Calculated properties

When Pd5In in P-62m is calculated with hybrid DFT (HSE06), the density of states within about 0.2 eV of the Fermi level is 0.437 states/eV per atom.

We ran DFT (r2SCAN) on ordered ZnS0.25Te0.75 in I-42m, #121 and found that its mean electronic relative permittivity is 7.354 and its long-wavelength refractive index (mean over directions) is 2.712.

When ordered Ga0.5Al1.5Se0.5Te2.5 in Pm, #6 is calculated with r2SCAN+rVV10, the volume is 29.1 Å³ per atom.

We ran MACE-MPA-0 (machine-learned potential) on CuGaSSe in I212121, #24 and found that its highest zone-centre vibration of the computed cell is 296.6 cm⁻¹.

We ran PET-OMAD-S (machine-learned potential) on SrIrCuZn in R3m, #160 (remark: without LO-TO splitting) and found that its highest zone-center phonon is 244 cm⁻¹.

We ran DFT (r2SCAN) on Hg4S3Te in Cm and found that its mean distance from the Hg site to its 4 nearest neighbours is 2.646 Å.

When WNi3 in P63/mmc, #194 is calculated with DFT-PBEsol, the lowest optical phonon at the zone centre (negative if imaginary) is 99.84 cm⁻¹, the resistivity from phonons at 300 K (in the basal plane) is 28.18 μΩ cm, the resistivity from phonons at 300 K (along c) is 73.27 μΩ cm, the electron-phonon coupling constant λ is 0.378 and the electrons' mean free path at 300 K is 4.541 nm.

When V5In in Cmmm, #65 (in the V5Al lattice) is calculated with r2SCAN+SOC, the density of states within about 0.2 eV of the Fermi level is 0.744 states/eV per atom.

When Mg2Cd3ZnO6 in C2, #5 is calculated with DFT-PBEsol (remark: doubtful), the static dielectric constant is 8.1.

We ran hybrid DFT (HSE06) on ordered Na0.5Li2.5H2At in C222, #21 (remark: doubtful: it includes the strain energy of another functional's geometry) and found that its energy of mixing from Na3H2At and Li3H2At in the I4/mmm structure is 6.756 meV/atom.

We ran DFT-PBEsol on ordered KLi2As0.5Sb0.5 in Pmm2, #25 and found that its transverse speed of sound in a polycrystal is 2.213 km/s and its elastic Debye temperature is 250.2 K.

When CdGaAsSe in R3m, #160 is calculated with MACE-MPA-0 (machine-learned potential), the bulk modulus is 49 GPa.

When RbLiTe in P4/nmm, #129 is calculated with PET-OMat-S (machine-learned potential), the volume is 33.0 Å³ per atom.

When MgHfZnGa in Pmmm, #47 (in the MgTiZnGa lattice) is calculated with hybrid DFT (HSE06), the lowest optical phonon at the zone centre (negative if imaginary) is 137.9 cm⁻¹.

We ran r2SCAN+SOC on Ag2ZnSiS2Te2 in Fmm2, #42 and found that its volume is 25.2 Å³ per atom.

When SrYCuSe3 in Cmcm is calculated with PET-OMat-S (machine-learned potential), the shear modulus (Hill average) is 23.44 GPa, the Young's modulus (Hill average) is 60.42 GPa, the Poisson's ratio (Hill average) is 0.289, the longitudinal speed of sound in a polycrystal is 3.842 km/s, the transverse speed of sound in a polycrystal is 2.094 km/s and the elastic Debye temperature is 238.8 K.